Calculated properties

HSEsol predicts that the (010) surface of K2PbSeTe in P21/m (9.0 Å film) has an ionization potential of 4.14 eV.

r2SCAN meta-GGA predicts that the (100) NaO2Cl surface in C2/c (slab thickness = 11.6 Å) has an ionization potential of 5.51 eV.

WC predicts that the (110) In2AlAs3 surface in C2221 (slab thickness = 16.9 Å) has an ionization potential of 4.63 eV.

r2SCAN meta-GGA predicts that the (100) SrGeV2O8 surface in C2/m (slab thickness = 12.6 Å) has an ionization potential of 6.64 eV.

HISS predicts that the (010) surface of KCN6O2 in P-1 (12.1 Å film) has an ionization potential of 8.07 eV.

rev-vdW-DF2 gives the (11-20) Sc2CS surface in P63/mmc (slab thickness = 3.4 Å) an ionization potential of 4.51 eV.

HSEsol predicts that the (001) Gd2S3-type Y2O3 surface (slab thickness = 12.8 Å) has an ionization potential of 5.14 eV.

mBEEF gives the (110) surface of Cu2ZrS3 in C2/m (10.9 Å film) an ionization potential of 5.70 eV.